First-principles data

## PdCu₅ [Amm2]
r²SCAN results
palladium 4d density of states at the Fermi energy per eV per palladium atom: 0.25
copper 3d density of states at the Fermi energy per eV per copper atom: 0.10

## Sc3Zr [P63/mmc]
r²SCAN results
scandium 3d density of states at the Fermi energy per eV per scandium atom: 0.92
zirconium 4d density of states at the Fermi energy per eV per zirconium atom: 1.26

## Zr₂NiPt [P2₁/m]
r²SCAN results
zirconium 4d density of states at the Fermi energy per eV per zirconium atom: 0.54
nickel 3d density of states at the Fermi energy per eV per nickel atom: 0.22
platinum 5d density of states at the Fermi energy per eV per platinum atom: 0.093

## MnCu₂Au₆ [C2/m]
r²SCAN results
manganese 3d density of states at the Fermi energy per eV per manganese atom: 0.28
copper 3d density of states at the Fermi energy per eV per copper atom: 0.10
gold 5d density of states at the Fermi energy per eV per gold atom: 0.075

## La5Cu4Zn [P4/mmm]
r²SCAN results
lanthanum 5d density of states at the Fermi energy per eV per lanthanum atom: 1.09
lanthanum 4f density of states at the Fermi energy per eV per lanthanum atom: 0.12
copper 3d density of states at the Fermi energy per eV per copper atom: 0.12
zinc 3d density of states at the Fermi energy per eV per zinc atom: 0.027

## Sc₈P₃Se₄S [R3̄m]
r²SCAN results
scandium 3d density of states at the Fermi energy per eV per scandium atom: 0.67
phosphorus 3p density of states at the Fermi energy per eV per phosphorus atom: 0.048
selenium 4p density of states at the Fermi energy per eV per selenium atom: 0.067
sulfur 3p density of states at the Fermi energy per eV per sulfur atom: 0.041

## V₃P [I4̄]
r²SCAN results
vanadium 3d density of states at the Fermi energy per eV per vanadium atom: 0.87
phosphorus 3p density of states at the Fermi energy per eV per phosphorus atom: 0.047

## Au₂F [C2]
r²SCAN results
gold 5d density of states at the Fermi energy per eV per gold atom: 0.24
fluorine 2p density of states at the Fermi energy per eV per fluorine atom: 0.12

## K₃HgPb₄ [Pmmn]
r²SCAN results
mercury 5d density of states at the Fermi energy per eV per mercury atom: 0.010
lead 6s density of states at the Fermi energy per eV per lead atom: 0.031
lead 6p density of states at the Fermi energy per eV per lead atom: 0.43

## Hf₂Nb₄Ga₃C₃ [C2/c]
r²SCAN results
hafnium 5d density of states at the Fermi energy per eV per hafnium atom: 0.32
niobium 4d density of states at the Fermi energy per eV per niobium atom: 0.52
gallium 4s density of states at the Fermi energy per eV per gallium atom: 0.009
gallium 4p density of states at the Fermi energy per eV per gallium atom: 0.15
carbon 2p density of states at the Fermi energy per eV per carbon atom: 0.060

## GaSnSe2 [I4/mcm]
r2SCAN+rVV10 results
gallium 4s density of states at the Fermi energy per eV per gallium atom: 0.17
gallium 4p density of states at the Fermi energy per eV per gallium atom: 0.065
tin 5s density of states at the Fermi energy per eV per tin atom: 0.063
tin 5p density of states at the Fermi energy per eV per tin atom: 0.55
selenium 4p density of states at the Fermi energy per eV per selenium atom: 0.094

## ScNiZn₅ [P4/mmm]
r²SCAN results
scandium 3d density of states at the Fermi energy per eV per scandium atom: 1.33
nickel 3d density of states at the Fermi energy per eV per nickel atom: 0.42
zinc 3d density of states at the Fermi energy per eV per zinc atom: 0.010

## Mg₂Pt₄CuSi₃ [P4̄m2]
r²SCAN results
platinum 5d density of states at the Fermi energy per eV per platinum atom: 0.19
copper 3d density of states at the Fermi energy per eV per copper atom: 0.13
silicon 3p density of states at the Fermi energy per eV per silicon atom: 0.44

## Sc₈As₃Te₄S [R3̄m]
r²SCAN results
scandium 3d density of states at the Fermi energy per eV per scandium atom: 0.75
arsenic 4s density of states at the Fermi energy per eV per arsenic atom: 0.004
arsenic 4p density of states at the Fermi energy per eV per arsenic atom: 0.049
tellurium 5s density of states at the Fermi energy per eV per tellurium atom: 0.005
tellurium 5p density of states at the Fermi energy per eV per tellurium atom: 0.072
sulfur 3p density of states at the Fermi energy per eV per sulfur atom: 0.032

## KCoOsP₂ [I4̄m2]
r²SCAN results
cobalt 3d density of states at the Fermi energy per eV per cobalt atom: 0.68
osmium 5d density of states at the Fermi energy per eV per osmium atom: 0.39
phosphorus 3p density of states at the Fermi energy per eV per phosphorus atom: 0.21

## Ba2Zn2In [Immm]
r²SCAN results
barium 5d density of states at the Fermi energy per eV per barium atom: 1.09
zinc 3d density of states at the Fermi energy per eV per zinc atom: 0.008
indium 5s density of states at the Fermi energy per eV per indium atom: 0.049
indium 5p density of states at the Fermi energy per eV per indium atom: 0.53

## Sc2MgNb [P4/mmm]
r²SCAN results
scandium 3d density of states at the Fermi energy per eV per scandium atom: 1.15
niobium 4d density of states at the Fermi energy per eV per niobium atom: 1.10

## Zr₂Ru₅ZnSi₂ [P4/mbm]
r²SCAN results
zirconium 4d density of states at the Fermi energy per eV per zirconium atom: 0.46
ruthenium 4d density of states at the Fermi energy per eV per ruthenium atom: 0.58
zinc 3d density of states at the Fermi energy per eV per zinc atom: 0.041
silicon 3p density of states at the Fermi energy per eV per silicon atom: 0.11

## Ca₂MgPt₂Al₃ [Cm]
r²SCAN results
calcium 3d density of states at the Fermi energy per eV per calcium atom: 0.38
platinum 5d density of states at the Fermi energy per eV per platinum atom: 0.17
aluminum 3p density of states at the Fermi energy per eV per aluminum atom: 0.51

## La₂CuZnSi₂ [P6̄m2]
r²SCAN results
lanthanum 5d density of states at the Fermi energy per eV per lanthanum atom: 1.44
lanthanum 4f density of states at the Fermi energy per eV per lanthanum atom: 0.079
copper 3d density of states at the Fermi energy per eV per copper atom: 0.15
zinc 3d density of states at the Fermi energy per eV per zinc atom: 0.015
silicon 3p density of states at the Fermi energy per eV per silicon atom: 0.30

## rock-salt mercury selenide [Fm3̄m]
r²SCAN results
mercury 5d density of states at the Fermi energy per eV per mercury atom: 0.11
selenium 4p density of states at the Fermi energy per eV per selenium atom: 0.95

## MoNiB [Pnma]
r²SCAN results
molybdenum 4d density of states at the Fermi energy per eV per molybdenum atom: 0.78
nickel 3d density of states at the Fermi energy per eV per nickel atom: 0.76
boron 2p density of states at the Fermi energy per eV per boron atom: 0.18

## Pd8Au2Al [C2/m]
r²SCAN results
palladium 4d density of states at the Fermi energy per eV per palladium atom: 1.00
gold 5d density of states at the Fermi energy per eV per gold atom: 0.22
aluminum 3p density of states at the Fermi energy per eV per aluminum atom: 0.15

## Pd₃CrSe₄ [P4̄3m]
r²SCAN results
palladium 4d density of states at the Fermi energy per eV per palladium atom: 0.79
chromium 3d density of states at the Fermi energy per eV per chromium atom: 0.72
selenium 4p density of states at the Fermi energy per eV per selenium atom: 0.74